crystal  space group  method  remark  γ_surf [J m⁻²]
Sr3Ta4O12F2(10-11) surface  R-3m, No. 166  r2SCAN meta-GGA  may be polar  1.88